DFT results

Q: What does r²SCAN+rVV10 give for K2Li4SrGe24P24 [P4/m, tetragonal]?
A: The crystallographic density D_x is 3.62 g/cm3, the ΔE vs. competing phases is 32 meV/atom and the cohesive energy is 3.71 eV per atom.

Task: estimate the r²SCAN+rVV10 result for insizwaite (PtBi2).
Answer: crystallographic density D_x 13.34 g/cm3, ΔE vs. competing phases 7 meV/atom, cohesive energy 4.01 eV per atom and electronic DOS g(E_F) 0.27 per eV per atom
In the lab, it shows a density of 13.526 g/cm³ (pyrite, 298 K).

Task: estimate the r²SCAN+rVV10 result for GaMo3Te3 [P6_3/m, hexagonal].
Answer: crystallographic density D_x 7.30 g/cm3 and cohesive energy 4.29 eV per atom

Q: What does GGA-PBEsol give for W5As4 [I4/m, tetragonal]?
A: The crystallographic density D_x is 13.53 g/cm3, the ΔE vs. competing phases is 20 meV/atom and the electronic DOS g(E_F) is 0.37 per eV per atom.

Q: What does r²SCAN give for NaScTi2Se2S4 [C2/m, monoclinic]?
A: The crystallographic density D_x is 3.20 g/cm3, the ΔE vs. competing phases is 25 meV/atom and the cohesive energy is 4.76 eV per atom.

Task: estimate the r²SCAN result for Lu3Mg2GaGe2O12 [P1].
Answer: crystallographic density D_x 7.87 g/cm3, ΔE vs. competing phases 68 meV/atom and cohesive energy 5.91 eV per atom

Q: What does r²SCAN give for Ta3Al2C [P4_132, cubic]?
A: The crystallographic density D_x is 11.50 g/cm3, the ΔE vs. competing phases is -3 meV/atom, the cohesive energy is 6.97 eV per atom and the electronic DOS g(E_F) is 0.28 per eV per atom.

Q: What does r²SCAN give for KZr2Ir2Pt2AlAs2 [R-3m, rhombohedral]?
A: The crystallographic density D_x is 9.91 g/cm3, the ΔE vs. competing phases is 91 meV/atom and the electronic DOS g(E_F) is 0.29 per eV per atom.

Task: estimate the r²SCAN result for Zn2Al2Se5 [Cmc2_1, orthorhombic].
Answer: crystallographic density D_x 4.39 g/cm3, ΔE vs. competing phases 35 meV/atom and cohesive energy 3.46 eV per atom

Q: What does r²SCAN give for Hf2TiO6 [P21/c]?
A: The crystallographic density D_x is 8.43 g/cm3 and the cohesive energy is 7.44 eV per atom.

Q: What does r²SCAN give for TlCrTeO6 [P-31c]?
A: The crystallographic density D_x is 7.35 g/cm3, the ΔE vs. competing phases is -2 meV/atom and the cohesive energy is 4.18 eV per atom.

Task: estimate the r²SCAN result for Y2WO6 [P2/c, monoclinic].
Answer: crystallographic density D_x 6.79 g/cm3, ΔE vs. competing phases -52 meV/atom and cohesive energy 7.02 eV per atom
As measured, Y2WO6 (P21/m) has a density of 6630 kg/m³.

Task: estimate the r²SCAN+rVV10 result for Rb2GdLuO4 [P2/m, monoclinic].
Answer: crystallographic density D_x 7.04 g/cm3, ΔE vs. competing phases 8 meV/atom and cohesive energy 5.71 eV per atom

Q: What does r²SCAN give for Ni6GeAsP [P-62c]?
A: The crystallographic density D_x is 8.43 g/cm3, the cohesive energy is 4.58 eV per atom and the electronic DOS g(E_F) is 0.556 per eV per atom.

Q: What does r²SCAN give for LiMgFeCr2VO8 [P-1, triclinic]?
A: The crystallographic density D_x is 4.33 g/cm3 and the cohesive energy is 5.41 eV per atom.

Q: What does r²SCAN give for RhTi3V4S14 [P3]?
A: The crystallographic density D_x is 3.71 g/cm3, the ΔE vs. competing phases is 15 meV/atom and the cohesive energy is 4.85 eV per atom.

Task: estimate the r²SCAN result for BaHfSb2 [R-3m, rhombohedral].
Answer: crystallographic density D_x 7.20 g/cm3, ΔE vs. competing phases 7 meV/atom, cohesive energy 4.31 eV per atom and electronic DOS g(E_F) 0.17 per eV per atom

Task: estimate the r²SCAN result for ZrRhSb [Pnma].
Answer: crystallographic density D_x 9.15 g/cm3, ΔE vs. competing phases 235 meV/atom, cohesive energy 5.46 eV per atom and electronic DOS g(E_F) 0.08 per eV per atom

Q: What does r²SCAN+rVV10 give for GeNb2Te4 [P2/m]?
A: The crystallographic density D_x is 6.93 g/cm3, the ΔE vs. competing phases is 56 meV/atom, the cohesive energy is 4.44 eV per atom and the electronic DOS g(E_F) is 0.24 per eV per atom.

Task: estimate the r²SCAN result for NbCo2Zn [Fm-3m, cubic].
Answer: crystallographic density D_x 8.82 g/cm3, ΔE vs. competing phases -63 meV/atom, cohesive energy 4.52 eV per atom and electronic DOS g(E_F) 0.30 per eV per atom

Q: What does r²SCAN+U give for V2O5 [Imm2, orthorhombic]?
A: The crystallographic density D_x is 3.37 g/cm3 and the ΔE vs. competing phases is 7 meV/atom.
As measured, V2O5 (shcherbinaite, Pmmn) has a density of 3.36 g/cm³ (synthetic).

Q: What does GGA-PBEsol give for Ti5Ta2Si2N10 [P-3m1]?
A: The crystallographic density D_x is 7.03 g/cm3, the ΔE vs. competing phases is 23 meV/atom and the electronic DOS g(E_F) is 0.21 per eV per atom.

Task: estimate the r²SCAN result for Co3BeSi2 [Cmmm, orthorhombic].
Answer: crystallographic density D_x 6.83 g/cm3, ΔE vs. competing phases 65 meV/atom, cohesive energy 4.98 eV per atom and electronic DOS g(E_F) 0.31 per eV per atom

Task: estimate the r²SCAN result for K23Tl(CN2)12 [Cm, monoclinic].
Answer: crystallographic density D_x 2.44 g/cm3, ΔE vs. competing phases 7 meV/atom and cohesive energy 4.37 eV per atom

Q: What does r²SCAN give for SrCa2SbI3 [P4/mmm, tetragonal]?
A: The crystallographic density D_x is 4.08 g/cm3, the ΔE vs. competing phases is 33 meV/atom and the cohesive energy is 3.43 eV per atom.

Task: estimate the r²SCAN result for Ag3TaTe2Se2 [Cmm2].
Answer: crystallographic density D_x 6.01 g/cm3, ΔE vs. competing phases 22 meV/atom and cohesive energy 3.65 eV per atom

Task: estimate the r²SCAN+rVV10 result for TbYSb2 [P-3m1, trigonal].
Answer: crystallographic density D_x 6.68 g/cm3, ΔE vs. competing phases 88 meV/atom and electronic DOS g(E_F) 0.12 per eV per atom

Task: estimate the r²SCAN+rVV10 result for Pt9As6Te2 [Fm-3m, cubic].
Answer: crystallographic density D_x 11.54 g/cm3, ΔE vs. competing phases 136 meV/atom, cohesive energy 4.89 eV per atom and electronic DOS g(E_F) 0.27 per eV per atom

Task: estimate the r²SCAN result for Ni5Rh2Ga [P4/mmm].
Answer: crystallographic density D_x 9.99 g/cm3, ΔE vs. competing phases 77 meV/atom, cohesive energy 4.75 eV per atom and electronic DOS g(E_F) 0.44 per eV per atom

Task: estimate the r²SCAN+rVV10 result for ordered Sn0.25Ge0.75Se2O6 [P2_1/c, monoclinic].
Answer: crystallographic density D_x 4.64 g/cm3, ΔE vs. competing phases 1 meV/atom and cohesive energy 4.11 eV per atom

Q: What does r²SCAN+D4 give for Sc6TaTe7I7 [R32, rhombohedral]?
A: The crystallographic density D_x is 5.04 g/cm3 and the ΔE vs. competing phases is 113 meV/atom.

Task: estimate the r²SCAN result for SrPt5Si [P4/mmm, tetragonal].
Answer: crystallographic density D_x 15.14 g/cm3, cohesive energy 5.55 eV per atom and electronic DOS g(E_F) 0.487 per eV per atom